Computed values

When the RhO(CH2CHCH2)/Rh(211) adsorption system is calculated with rev-vdW-DF2, the Rh-C bond length within the adsorbate is 2.36 Å and the Rh-O bond length within the adsorbate is 1.98 Å.